Simulation summary

According to DFT-PBEsol, orthorhombic NiAg$_4$ in Immm has a compression modulus of 134 GPa.
At the PET-MAD-S 1.6 (machine-learned potential) level, rhombohedral La$_2$Rh$_3$Ag in R$\bar{3}$m shows a compression modulus of 115 GPa.
According to DFT-PBEsol, orthorhombic LaScO$_3$ in Imma has a compression modulus of 162 GPa.
At the PET-OMat-S (machine-learned potential) level, Au3SiTe4 in I-42m shows a compression modulus of 52 GPa.
According to PET-MAD-S 1.6+D3(BJ) (machine-learned potential), HfSn2S4Se2 in Cm has a compression modulus of 34 GPa.
According to hybrid DFT (HSE06), CaPdPtGe2 in I-4m2 has a compression modulus of 100 GPa.
According to PET-MAD-S 1.6 (machine-learned potential), tetragonal Hf$_2$Ti$_2$MoIr$_3$ in I$\bar{4}$m2 has a compression modulus of 191 GPa.
At the SevenNet-0 (machine-learned potential) level, monoclinic LaCoNiGa$_5$ in C2/c shows a compression modulus of 89 GPa.
At the SevenNet-0 (machine-learned potential) level, trigonal Ru$_3$Ag$_2$Ni$_7$ in P3m1 shows a compression modulus of 197 GPa.
At the DFT (r2SCAN) level, HfW2N3 in P21/m shows a compression modulus of 319 GPa.
At the PET-OMat-S (machine-learned potential) level, orthorhombic Ta$_3$Pd in Cmmm shows a compression modulus of 193 GPa.
According to SevenNet-l3i5 (machine-learned potential), orthorhombic Ba$_2$Ru$_4$As$_3$P in Amm2 has a compression modulus of 73 GPa.
At the PET-OMAD-S (machine-learned potential) level, Hf4SnC3 in P63/mmc shows a compression modulus of 166 GPa.
At the MACE-MPA-0 (machine-learned potential) level, rhombohedral MgAl$_2$SiO$_6$ in R$\bar{3}$ shows a compression modulus of 199 GPa.
According to PET-MAD-S 1.6 (machine-learned potential), tetragonal YHfSb in P4/nmm has a compression modulus of 77 GPa.
At the DFT-PBEsol level, tetragonal Sr$_5$Bi$_2$OSe in P4/mmm shows a compression modulus of 41 GPa.